Calculated properties

crystal	space group	system	functional	calculated energy band gap [eV]	expt.
H2 S2 Sr1	-	ultrathin sheet, two layers, turned 180°, H over H	PBEsol+D3(BJ)	3.85	-
RbCsKCu3P2	R3m	1 + 1 superlattice	DD-r2SCANH	2.53	-
RbKH2S2O6	P1	1 + 1 superlattice	revTPSS	5.17	-
Bi1 Na1 Sr1 Zn1	F-43m, no. 216	-	TM	0.23	-
Al5 W1	P6322, no. 182	-	DFT-HSE06	0.00	-
Ag1 Sb1 Te1	Pnma, no. 62	-	DFT (LDA)	0.00	-
Hf1 Pd6 Ti1	P4/mmm, no. 123	2 + 2 superlattice	DFT-HSE06	0.00	-
2H-gallium monoarsenide	-	-	DFT (LDA)	0.18	GaAs (phase not stated): band gap 1.42 eV (crystalline material)
ZrPd2Ga	P63/mmc	-	MVS	0.00	-
Ge1 O4 Si1 V2	R-3m, no. 166	1 + 1 superlattice	DFT-HSE06	0.00	-
Ag2 Au1 Pt1	R-3m, no. 166	2 + 2 superlattice	DFT-PBEsol	0.00	-
Ti2Sn	P63/mmc	-	r2SCAN-L	0.00	-